{"compound": "Ag₅PS₄Cl₂", "space_group": "Amm2", "system": "+1.12% [001]/[100] shear strain", "method": "PET-MAD-S 1.6 (machine-learned potential)", "energy relative to the unstrained cell [meV/atom]": 0.115, "shear stress [GPa]": 0.136}